DFT results

- chalcopyrite AgAlSe2 in I-42d, Zr substituting for Ag, 1 in 10: r2SCAN (remark: doubtful: the moment doesn't fit the electron count, so bands are partly filled on this k-mesh) net spin moment of the cell 2.49 μB, largest spin moment on one atom 1.239 μB